DFT results

According to PET-MAD-S 1.6 (machine-learned potential), Rb₂NaBaF₆ (Fm3̄m) (remark: without LO-TO splitting) has a highest zone-center phonon of 405 cm-1.

At the HSE level, SrCr₂C₂ (I4/mmm) shows a lowest optical phonon at the zone centre (negative if imaginary) of 73.10 cm⁻¹.

At the r²SCAN level, Hf₂TiGeC₄ (P3m1) shows an electron effective mass of 0.54 m_e.

According to vdW-DF2, MoPt4 (I4/m) has a volume of 17 Å³/atom.

According to GLLB-SC, PbZnS₂ (Pmn2₁) has an electron effective mass of 0.31 m_e.

At the vdW-DF level, ZrNb₂ReS₈ (P3m1) (ε_biax = +0.8% in the (0001) plane) (remark: doubtful: a missing or small moment may come from starting with too little spin, or none) shows a magnetic moment of 0.0 μB/atom.

According to DD-r2SCANH, MgTe2 (Pnnm) has a theoretical smallest direct gap of 1.520 eV.

According to r²SCAN, CaLaSe₂ (P4/mmm) has a density of 5.089 g/cm³, a mean distance to the nearest neighbour of 3.014 Å, a lattice constant a of 4.263 Å, a lattice constant c of 6.051 Å and a mean distance from the La site to its 6 nearest neighbours of 3.018 Å.

At the r²SCAN level, InGa₂PAs₂ (Cm) shows an electron effective mass of 0.06 m_e.

According to PET-OMat-S (machine-learned potential), TaNbWMo (P4mm) has an elastic constant C44 of 45.78 GPa, a Poisson's ratio (Hill average) of 0.378, a longitudinal speed of sound in a polycrystal of 4.744 km/s, a transverse speed of sound in a polycrystal of 2.101 km/s and an elastic Debye temperature of 274.6 K.

At the SevenNet-l3i5 (machine-learned potential) level, AgCuGa₂Se₂Te₂ (C2) shows a volume of 27 Å³/atom.

At the GGA-PBEsol level, SrSWO₆ (P3) shows a formation energy of -2.1 eV/atom.

At the HSE level, PbSi4C5 (Imm2) shows a formation energy of 0.1 eV/atom.

According to r²SCAN, Co₂SnGe₂ (P3̄m1) (constrained to the Co₂GaGe₂ lattice) has a resistivity times mean free path, ρλ (along c) of 21.07 10⁻¹⁶ Ω m².

According to PBEsol+D3(BJ), LaZn₂InGe (Imm2) has a density of states within about 0.2 eV of the Fermi level of 0.388 states/eV per atom.

According to GGA-PBEsol, Cd₃ZnSe₄ (Amm2) (shear strain of +3.6% between the [010] and [100] directions) has an energy relative to the unstrained cell of 1.114 meV/atom and a shear stress of 0.373 GPa.